First-principles data

Within r2SCAN on r2SCAN+rVV10 geometries, an N atom (bonded to 3 C and Al) of intact adsorbed AlH3(NMe3) on bare (110)-oriented molybdenum surface (coverage = 0.89/nm2) (remark: at best metastable, as a reacted form is lower; the hole is probably overscreened in this small cell) is found to have a Bader charge of N (with the core hole, counting its charge) of -1.21 e and an adsorbate's gain of Bader electrons with the core hole (which overstates the charge transfer) of 0.63.